At the r2SCAN+U level, the cobalt oxide Co₃O₄ (Fd-3m) shows a lowest zone-center optical mode frequency found in either magnetic configuration of 202 cm⁻¹ and a Γ-point spin-phonon shift of 11 cm⁻¹.